First-principles data

Task: estimate the harmonic transition-state theory on rev-vdW-DF2 result for the reaction SiF3I* → SiF3* + I* on Mo/Si-terminated tetragonal MoSi2(110) (remark: this method missed its lab check on barriers; DFT didn't follow the whole path).
Answer: log10 of the forward rate constant in s⁻¹ (200 °C) 11.2, log10 of the forward rate constant in s⁻¹ (300 °C) 11.4, log10 of the forward rate constant in s⁻¹ (400 °C) 11.6, log10 of the backward rate constant in s⁻¹ (300 °C, per site at unit coverages) -1.3 and log10 of the reaction probability per collision from the gas (300 °C) 0.0

Task: estimate the harmonic transition-state theory on RPBE//rev-vdW-DF2 result for the dissociation of adsorbed CH2CC into adsorbed CHCC and H on Mo(321).
Answer: log10 of the forward rate constant in s⁻¹ (200 °C) 8.0, log10 of the forward rate constant in s⁻¹ (300 °C) 8.8, log10 of the forward rate constant in s⁻¹ (400 °C) 9.5 and log10 of the backward rate constant in s⁻¹ (300 °C, per site at unit coverages) 3.6

Task: estimate the harmonic transition-state theory on rev-vdW-DF2 result for the reaction SiClF3* → SiF3* + Cl* on Ru/Si-terminated CsCl-type RuSi(110) (remark: this method missed its lab check on barriers).
Answer: log10 of the forward rate constant in s⁻¹ (200 °C) 5.9, log10 of the forward rate constant in s⁻¹ (300 °C) 6.9, log10 of the forward rate constant in s⁻¹ (400 °C) 7.7, log10 of the backward rate constant in s⁻¹ (300 °C, per site at unit coverages) 0.7 and log10 of the reaction probability per collision from the gas (300 °C) -6.7

Task: estimate the harmonic transition-state theory on r²SCAN+rVV10//rev-vdW-DF2 result for the reaction Ru(tmm)(CO)3* → Ru(CO)3* + tmm* on Ru(0001) precovered with 10.1 H per nm² (1.59 nm² cell, tmm: trimethylenemethane) (remark: the same calculation in rev-vdW-DF2 missed its lab check on clean surfaces' barriers; an adsorbed state may be short-lived; the search may have missed a lower arrangement of the layer; DFT didn't follow the whole path; may be too fast, as any rise to the separated fragments isn't counted).
Answer: log10 of the forward rate constant in s⁻¹ (200 °C) 8.7, log10 of the forward rate constant in s⁻¹ (300 °C) 9.4 and log10 of the forward rate constant in s⁻¹ (400 °C) 9.9

Q: What does harmonic transition-state theory on r²SCAN+rVV10//rev-vdW-DF2 give for the reaction tmeda* → CH3N(CH3)CH2CHN(CH3)CH3* + H* on Ni/Si-terminated NiSi(010) (axes b < a < c) (tmeda: tetramethylethylenediamine) (remark: the same calculation in rev-vdW-DF2 missed its lab check on barriers)?
A: The log10 of the forward rate constant in s⁻¹ (200 °C) is 2.9, the log10 of the forward rate constant in s⁻¹ (300 °C) is 4.8, the log10 of the forward rate constant in s⁻¹ (400 °C) is 6.2, the log10 of the backward rate constant in s⁻¹ (300 °C, per site at unit coverages) is -4.5 and the log10 of the reaction probability per collision from the gas (300 °C) is 0.0.

Task: estimate the harmonic transition-state theory on r²SCAN+rVV10//rev-vdW-DF2 result for the reaction RhF6* + SiCl3* → RhF5* + SiCl3F* on Si-terminated MnP-type RhSi(011) (axes b < a < c) (remark: the same calculation in rev-vdW-DF2 missed its lab check on barriers; no saddle, as the path falls straight to the products; further bonds break past the saddle).
Answer: log10 of the forward rate constant in s⁻¹ (200 °C, per site at unit coverages) 3.1, log10 of the forward rate constant in s⁻¹ (300 °C, per site at unit coverages) 4.6, log10 of the forward rate constant in s⁻¹ (400 °C, per site at unit coverages) 5.6 and log10 of the backward rate constant in s⁻¹ (300 °C, per site at unit coverages) -11.5

Task: estimate the harmonic transition-state theory on r²SCAN+rVV10//rev-vdW-DF2 result for CC(O)O(a) → CO2(a) + C(a) on the iridium (211) surface (remark: the same calculation in rev-vdW-DF2 missed its lab check on barriers).
Answer: log10 of the forward rate constant in s⁻¹ (200 °C) 2.5, log10 of the forward rate constant in s⁻¹ (300 °C) 4.6, log10 of the forward rate constant in s⁻¹ (400 °C) 6.0 and log10 of the backward rate constant in s⁻¹ (300 °C, per site at unit coverages) 3.4

Task: estimate the harmonic transition-state theory on optB88-vdW//rev-vdW-DF2 result for the reaction Rh(cyclo[CCH2CH2CHCHCH2CH2CH])(EtCp)* → Rh(EtCp)* + cyclo[CCH2CH2CHCHCH2CH2CH]* on Rh(211) (remark: the same calculation in rev-vdW-DF2 missed its lab check on barriers; the saddle is mainly another motion than the bond's breaking).
Answer: log10 of the forward rate constant in s⁻¹ (200 °C) 9.3, log10 of the forward rate constant in s⁻¹ (300 °C) 9.9, log10 of the forward rate constant in s⁻¹ (400 °C) 10.3 and log10 of the backward rate constant in s⁻¹ (300 °C, per site at unit coverages) -1.4

Q: What does harmonic transition-state theory on rev-vdW-DF2 give for CH3N(ads) → CH3(ads) + N(ads) on RhAl(110) with mixed Al/Rh termination (remark: this method missed its lab check on barriers)?
A: The log10 of the forward rate constant in s⁻¹ (200 °C) is -7.0, the log10 of the forward rate constant in s⁻¹ (300 °C) is -3.5, the log10 of the forward rate constant in s⁻¹ (400 °C) is -1.1 and the log10 of the backward rate constant in s⁻¹ (300 °C, per site at unit coverages) is 2.1.

Q: What does harmonic transition-state theory on RPBE//rev-vdW-DF2 give for the reaction CH3C(CH2)CH2* → CH3C(CH)CH2* + H* on Al-terminated RuAl(100)?
A: The log10 of the forward rate constant in s⁻¹ (200 °C) is -0.8, the log10 of the forward rate constant in s⁻¹ (300 °C) is 1.7, the log10 of the forward rate constant in s⁻¹ (400 °C) is 3.4 and the log10 of the backward rate constant in s⁻¹ (300 °C, per site at unit coverages) is 6.5.

Q: What does harmonic transition-state theory on rev-vdW-DF2 give for H loss from adsorbed CHNH to give HCN* and H* on β-Mo2N(001) with Mo/N termination (remark: this method missed its lab check on barriers)?
A: The log10 of the forward rate constant in s⁻¹ (200 °C) is 3.1, the log10 of the forward rate constant in s⁻¹ (300 °C) is 4.9, the log10 of the forward rate constant in s⁻¹ (400 °C) is 6.2 and the log10 of the backward rate constant in s⁻¹ (300 °C, per site at unit coverages) is 3.1.

Task: estimate the harmonic transition-state theory on r²SCAN+rVV10//rev-vdW-DF2 result for the dissociation of adsorbed CH3CH(CH3)NC(CH3)NC(CH3)2O into adsorbed CH3CH(CH3)NC(CH3)NC(CH3)CH3 and O on Cu(111) (remark: the same calculation in rev-vdW-DF2 missed its lab check on barriers).
Answer: log10 of the forward rate constant in s⁻¹ (200 °C) 2.7, log10 of the forward rate constant in s⁻¹ (300 °C) 4.5, log10 of the forward rate constant in s⁻¹ (400 °C) 5.8 and log10 of the backward rate constant in s⁻¹ (300 °C, per site at unit coverages) 11.4

Task: estimate the harmonic transition-state theory on rev-vdW-DF2 result for Cl loss from Ta(NH3)Cl2* to give Ta(NH3)Cl* and Cl* on the N-terminated (10-11) facet of epsilon-TaN (remark: this method missed its lab check on barriers).
Answer: log10 of the forward rate constant in s⁻¹ (200 °C) 11.4, log10 of the forward rate constant in s⁻¹ (300 °C) 11.7, log10 of the forward rate constant in s⁻¹ (400 °C) 12.0 and log10 of the backward rate constant in s⁻¹ (300 °C, per site at unit coverages) 7.9

Task: estimate the harmonic transition-state theory on RPBE//rev-vdW-DF2 result for the reaction Al(N(CH3)2)* → Al* + N(CH3)2* on Al/Ni-terminated NiAl(110) precovered with 6.4 O per nm² (simulation cell of 0.94 nm² in the surface plane) (remark: the surface itself rearranges; the search may have missed a lower arrangement of the layer).
Answer: log10 of the forward rate constant in s⁻¹ (200 °C) -6.0, log10 of the forward rate constant in s⁻¹ (300 °C) -2.9, log10 of the forward rate constant in s⁻¹ (400 °C) -0.7 and log10 of the backward rate constant in s⁻¹ (300 °C, per site at unit coverages) 9.1

Q: What does harmonic transition-state theory on optB88-vdW//rev-vdW-DF2 give for the reaction cyclo[CH2CH2CH2CHCHCH]* → chd* + H* on Si-terminated Mo5Si3(110) (chd: 1,3-cyclohexadiene) (remark: the same calculation in rev-vdW-DF2 missed its lab check on barriers)?
A: The log10 of the forward rate constant in s⁻¹ (200 °C) is 6.7, the log10 of the forward rate constant in s⁻¹ (300 °C) is 7.8, the log10 of the forward rate constant in s⁻¹ (400 °C) is 8.6 and the log10 of the backward rate constant in s⁻¹ (300 °C, per site at unit coverages) is 4.1.

Task: estimate the harmonic transition-state theory on rev-vdW-DF2 result for the surface reaction SiF2CH3_ads → CH3_ads + SiF2_ads on Mo3Si(110), Si termination (remark: this method missed its lab check on barriers).
Answer: log10 of the forward rate constant in s⁻¹ (200 °C) 4.9, log10 of the forward rate constant in s⁻¹ (300 °C) 6.2, log10 of the forward rate constant in s⁻¹ (400 °C) 7.1 and log10 of the backward rate constant in s⁻¹ (300 °C, per site at unit coverages) 6.8

Task: estimate the harmonic transition-state theory on optB88-vdW//rev-vdW-DF2 result for Al(N(CH3)2)3Br* → Al(N(CH3)2)3* + Br* on the Al-terminated γ-TiAl(110) surface (remark: the same calculation in rev-vdW-DF2 missed its lab check on barriers).
Answer: log10 of the forward rate constant in s⁻¹ (200 °C) 4.2, log10 of the forward rate constant in s⁻¹ (300 °C) 5.9, log10 of the forward rate constant in s⁻¹ (400 °C) 7.0 and log10 of the backward rate constant in s⁻¹ (300 °C, per site at unit coverages) 4.8

Q: What does harmonic transition-state theory on RPBE//rev-vdW-DF2 give for the reaction Cu(dmap)2* → Cu(CH3N(CH3)CH2CH(CH2)O)(dmap)* + H* on Al-terminated θ-CuAl2(001) precovered with 21.9 Cu per nm² (1.83 nm² cell, dmap: 1-dimethylamino-2-propoxide) (remark: the surface itself rearranges; a bond is so stretched that an adsorbate may be little more than its pieces; the layer has a lower arrangement that the search missed; the barrier may be far too high, as the path may not begin at the reactant's lowest pose; the layer rearranges into a lower form than its reference; the layer is metastable; may be too fast, as any rise to the separated fragments isn't counted)?
A: The log10 of the forward rate constant in s⁻¹ (200 °C) is -5.6, the log10 of the forward rate constant in s⁻¹ (300 °C) is -2.4 and the log10 of the forward rate constant in s⁻¹ (400 °C) is -0.2.

Q: What does harmonic transition-state theory on r²SCAN+rVV10//rev-vdW-DF2 give for the reaction CH3C(CH3)O* → CH3CCH3* + O* on Al-terminated Al3Ti(110) (remark: the same calculation in rev-vdW-DF2 missed its lab check on barriers)?
A: The log10 of the forward rate constant in s⁻¹ (200 °C) is 11.8, the log10 of the forward rate constant in s⁻¹ (300 °C) is 12.2, the log10 of the forward rate constant in s⁻¹ (400 °C) is 12.4, the log10 of the backward rate constant in s⁻¹ (300 °C, per site at unit coverages) is 1.0 and the log10 of the reaction probability per collision from the gas (300 °C) is 0.0.